Simulation summary

Crystal, System, Functional, Result
reactant adduct of the vapor-phase abstraction step Al(C₂H₅)₃ + NH₂ → Al(CH₃CH)(C₂H₅)₂ + NH₃, multiplicity = 2, ωB97X-D3(BJ), scissile C–H bond distance 1.10 Å; C-H Mayer bond order (bond broken by the reaction) 0.93; d(N–H) for the bond formed by the reaction 3.18 Å; MBO of the N–H bond that forms in the reaction 0.00
the reactant complex of the gas-phase abstraction Ti(N(CH3)2)2Cl2 + Cl → Ti(CH3NCH2)(N(CH3)2)Cl2 + HCl, doublet, ωB97X-D3(BJ), scissile C–H bond distance 1.10 Å; C-H Mayer bond order (bond broken by the reaction) 0.94; d(Cl–H) for the bond formed by the reaction 2.94 Å; MBO of the Cl–H bond that forms in the reaction 0.00
reactant-side complex on the gas-phase abstraction pathway from Hf(CH₃O)₄ + Br to Hf(CH₃O)₃(HCHO) + HBr, multiplicity = 2, ωB97X-D3(BJ), scissile C–H bond distance 1.11 Å; C-H Mayer bond order (bond broken by the reaction) 0.97; d(Br–H) for the bond formed by the reaction 3.36 Å; MBO of the Br–H bond that forms in the reaction 0.00
the gas-phase abstraction W(CH3)6 + Cl → W(CH2)(CH3)5 + HCl, -, ωB97X-D3(BJ), internuclear separation of the reacting C–H bond in the first reactant 1.10 Å; Mayer bond order (MBO) of the reactive C–H bond in the first reactant 0.94; W Hirshfeld charge (first reactant) 0.64 e; Hirshfeld partial charge on C at the reaction center of the first reactant -0.24 e
the gas-phase abstraction Rh(EtCp)(CO)2 + H → Rh(cyclo[C(CH2CH2)CHCHCHCH])(CO)2 + H2, -, ωB97X-D3(BJ), internuclear separation of the reacting C–H bond in the first reactant 1.10 Å; Mayer bond order (MBO) of the reactive C–H bond in the first reactant 0.97; Rh Hirshfeld charge (first reactant) 0.21 e; Hirshfeld partial charge on C at the reaction center of the first reactant -0.12 e
reactant complex of the gas-phase abstraction Ir(Me-amd)(CO)2 + Cl → Ir(CH3NC(CH3)NCH2)(CO)2 + HCl, "doublet; Me-amd: N,N'-dimethylacetamidinate", ωB97X-D3(BJ), scissile C–H bond distance 1.10 Å; C-H Mayer bond order (bond broken by the reaction) 0.95; d(Cl–H) for the bond formed by the reaction 3.17 Å; MBO of the Cl–H bond that forms in the reaction 0.00